Calculated properties

When Li2GeSiO2N2 (space group Pmn21) is calculated with a calculation of effective masses (r²SCAN on HSE06's structure, without spin-orbit coupling), the electron effective mass for density of states calculations is 0.44 m_e, the valence-band DOS effective mass is 3.74 m_e, the average hole effective mass is 1.34 m_e, the smallest splitting between the lowest and next conduction bands near the conduction band minimum is 1.41 eV, the electron effective mass in the lightest direction is 0.35 m_e and the heaviest principal electron mass is 0.53 m_e.